First-principles data

| formula | symmetry | case | theory | remark | result | experimental value |
|---|---|---|---|---|---|---|
| tetragonal NiPd4Ru4 | I4/mmm | +2% uniaxial strain along [001] | r2SCAN meta-GGA | - | optical reflectance for 589 nm light 77.00 %; RI at 589 nm 2.652; Im(ñ) at 589 nm 5.727; RI at 193 nm 0.755; Im(ñ) at 193 nm 2.123 | - |
| MnOs6Al5 | Cmmm | - | DFT (PBEsol) | - | optical reflectance for 589 nm light 49.86 %; RI at 589 nm 2.916; Im(ñ) at 589 nm 2.816; RI at 193 nm 1.839; Im(ñ) at 193 nm 1.683 | - |
| PbFCl-type yttrium sulfide fluoride | - | - | G0W0+BSE | - | optical reflectance for 589 nm light 16.93 %; RI at 589 nm 2.398 | - |
| hexagonal SnGaY | P6/mmm | on the lattice of PuGaSn | DFT (PBEsol) | - | optical reflectance for 589 nm light 64.20 %; RI at 589 nm 3.327; Im(ñ) at 589 nm 4.295; RI at 193 nm 0.521; Im(ñ) at 193 nm 2.393 | - |
| tetragonal Ni3Pt2CoSi6 | P4mm | +1% uniaxial strain along [110], other dimensions held | DFT (PBEsol) | - | optical reflectance for 589 nm light 50.45 %; RI at 589 nm 3.532; Im(ñ) at 589 nm 2.824; RI at 193 nm 1.843; Im(ñ) at 193 nm 2.514 | - |
| B4N2AsSb | P-4m2 | - | DFT (PBEsol) | doubtful | optical reflectance for 589 nm light 24.31 %; RI at 589 nm 2.861 | - |
| cubic ScLu3Sb4 | Pm-3m | +3% uniaxial strain along [111], other dimensions held | rMS-RPBEl | - | optical reflectance for 589 nm light 44.97 %; RI at 589 nm 3.732; RI at 193 nm 1.560; Im(ñ) at 193 nm 2.124 | - |
| tetragonal AlInPAs | I41md | - | PBEsol+D3 | - | optical reflectance for 589 nm light 50.65 %; RI at 589 nm 4.897; Im(ñ) at 589 nm 2.217; RI at 193 nm 1.031; Im(ñ) at 193 nm 2.663 | - |
| monoclinic TiAsSe4 | P2/m | on the lattice of TiAsS4 | rev-vdW-DF2 | - | optical reflectance for 589 nm light 48.55 %; RI at 589 nm 3.571; Im(ñ) at 589 nm 2.620; RI at 193 nm 0.756; Im(ñ) at 193 nm 1.988 | - |
| trigonal Ga3InNSb3 | P3m1 | - | rSCAN | - | optical reflectance for 589 nm light 36.03 %; RI at 589 nm 3.847; Im(ñ) at 589 nm 0.749; RI at 193 nm 1.110; Im(ñ) at 193 nm 2.308 | - |
| tetragonal Pt4Co5 | I4/mmm | - | DFT (PBEsol) | - | optical reflectance for 589 nm light 71.68 %; RI at 589 nm 2.549; RI at 193 nm 1.313; Im(ñ) at 193 nm 1.599 | - |
| Lu3NiAl3Ge2 | P-62m | on the lattice of Y3NiAl3Ge2 | DFT (PBEsol) | - | optical reflectance for 589 nm light 53.35 %; RI at 589 nm 4.010; Im(ñ) at 589 nm 3.046; RI at 193 nm 1.110; Im(ñ) at 193 nm 2.201 | - |
| hexagonal GaMn4C2As | P-6m2 | at 4.5 GPa | mTASK | - | optical reflectance for 589 nm light 55.15 %; RI at 589 nm 2.554; Im(ñ) at 589 nm 3.186; RI at 193 nm 2.031; Im(ñ) at 193 nm 2.504 | - |
| Cu4Al | P213 | - | r2SCAN meta-GGA | - | optical reflectance for 589 nm light 68.08 %; RI at 589 nm 2.306; Im(ñ) at 589 nm 4.239; RI at 193 nm 1.067; Im(ñ) at 193 nm 1.790 | - |
| beta-lead(IV) oxide | - | +3% biaxial strain in the (001) plane | DFT (PBEsol) | - | optical reflectance for 589 nm light 22.63 %; RI at 589 nm 2.573; Im(ñ) at 589 nm 0.732; RI at 193 nm 2.052; Im(ñ) at 193 nm 0.824 | unstrained PbO2 (plattnerite, P42/mnm): refractive index = 2.3 (at 671 nm, nearly opaque, no birefringence seen) |
| In3B2AsSb4 | Imm2 | - | DFT (PBEsol) | - | optical reflectance for 589 nm light 39.31 %; RI at 589 nm 3.730; Im(ñ) at 589 nm 1.487; RI at 193 nm 0.916; Im(ñ) at 193 nm 2.320 | - |
| cubic SbBi3 | Im-3m | - | r2SCAN meta-GGA | - | optical reflectance for 589 nm light 97.01 %; RI at 589 nm 0.233; Im(ñ) at 589 nm 5.447; RI at 193 nm 2.095; Im(ñ) at 193 nm 2.019 | - |
| orthorhombic Al5NiMoTi | Pmm2 | - | TPSS | - | optical reflectance for 589 nm light 47.15 %; RI at 589 nm 3.381; Im(ñ) at 589 nm 2.529; RI at 193 nm 1.420; Im(ñ) at 193 nm 3.042 | - |
| tetragonal V3B2 | P4/mbm | +0.8% biaxial strain in the (001) plane | vdW-DF-cx | - | optical reflectance for 589 nm light 53.87 %; RI at 589 nm 3.821; Im(ñ) at 589 nm 3.145; RI at 193 nm 1.370; Im(ñ) at 193 nm 2.367 | - |
| tetragonal Al5AgTi4 | P4/mmm | +2.4% uniaxial strain along [001], other dimensions held | DFT (PBEsol) | - | optical reflectance for 589 nm light 52.33 %; RI at 589 nm 3.302; Im(ñ) at 589 nm 3.033; RI at 193 nm 1.171; Im(ñ) at 193 nm 2.585 | - |
| tetragonal Ga2Co4WMg | P4/mmm | - | vdW-DF-cx | - | optical reflectance for 589 nm light 52.24 %; RI at 589 nm 3.922; Im(ñ) at 589 nm 2.936; RI at 193 nm 1.876; Im(ñ) at 193 nm 2.389 | - |
| tetragonal SnHgCu2Te4 | I-4 | - | vdW-DF2 | - | optical reflectance for 589 nm light 37.41 %; RI at 589 nm 3.242; Im(ñ) at 589 nm 1.651; RI at 193 nm 1.281; Im(ñ) at 193 nm 2.118 | - |
| ZrNb2Ti3Ge2Si | Amm2 | - | optB86b-vdW | - | optical reflectance for 589 nm light 54.68 %; RI at 589 nm 2.643; Im(ñ) at 589 nm 3.171; RI at 193 nm 1.718; Im(ñ) at 193 nm 2.055 | - |
| chalcopyrite copper indium sulfide | I-42d | +2% uniaxial strain along [100] | DFT (PBEsol) | - | optical reflectance for 589 nm light 29.55 %; RI at 589 nm 2.949; Im(ñ) at 589 nm 1.072; RI at 193 nm 2.125; Im(ñ) at 193 nm 1.823 | unstrained CuInS2 (chalcopyrite, I-42d): refractive index = 2.6 |